Calculations on ordered Ba0.5Ca0.5CrO3 (P4/mmm) (-1% biaxial strain in the (001) plane) with DFT (PBEsol) (remark: not the ground state; doubtful) yield a total magnetic moment per atom of 0.38 Bohr magnetons per atom.
With DFT (PBE), we obtain for Pt2CuIn (P4/mmm) (-2% uniaxial strain along [100]) a unit-cell parameter c of 3.869 Å, a density of 14.94 g/cm^3, a mean distance to the closest neighbouring atom of 2.778 Å, a shortest Pt–X distance (X in the first shell) of 2.778 Å, a distance from platinum to the furthest atom in its first coordination sphere of 2.858 Å and a mean strain normal to the load axis of 0.800 %.
With PW91, we obtain for YLi3 (Fm-3m) (remark: without LO-TO splitting) a maximum zone-center phonon frequency (no LO-TO splitting) of 313 1/cm.
Calculations on CaSi2 (calcium disilicide) (I41/amd) with DFT (LDA) yield a formation energy per atom of -0.49 eV/atom. When CaSi2 (C12, R-3m) is measured, the formation enthalpy is -151 kJ/mol (298 K).
With DFT (PBE), we obtain for PtMnSi (F-43m) (remark: doubtful) a formation energy per atom of -0.39 eV/atom.
Calculations on θ-CuGa2 (+3% biaxial strain in the (001) plane) with PET-OMat-S (machine-learned potential) yield a minimum optical phonon frequency ω_min at the Γ point (imaginary modes negative) of 54.66 1/cm.
With DFT (LDA), we obtain for PbSiGe2 (P3m1) (-1.5% uniaxial strain along [0001]) a DOS near EF (about ±0.2 eV) of 0.120 states/eV per atom.
With rev-vdW-DF2, we obtain for TaMoS2Te2 (P-6m2) (+0.8% uniaxial strain along [0001]) a DOS near EF (about ±0.2 eV) of 0.716 states/eV per atom, a strain-induced change in total energy of 0.101 meV atom⁻¹ and an axial stress under uniaxial loading (tensile positive) of 0.359 GPa.
With DFT (LDA), we obtain for MgLi2 (Fd-3m) (-1% biaxial strain in the (001) plane) (remark: without LO-TO splitting) a maximum zone-center phonon frequency (no LO-TO splitting) of 554 1/cm.
Calculations on Mn2GaB2 (Cmmm) with DFT (LDA) yield a DOS near EF (about ±0.2 eV) of 0.748 states/eV per atom and a maximum site-projected spin moment of 0.000 μB.
Calculations on LaYAl2O6 (I-42m) (-0.8% biaxial strain in the (001) plane) with DFT (PBEsol) yield an effective mass of electrons of 0.62 m₀.
Calculations on HfTiNbN3 (P3m1) with PET-OMAD-S (machine-learned potential) (remark: without LO-TO splitting) yield a maximum zone-center phonon frequency (no LO-TO splitting) of 568 1/cm.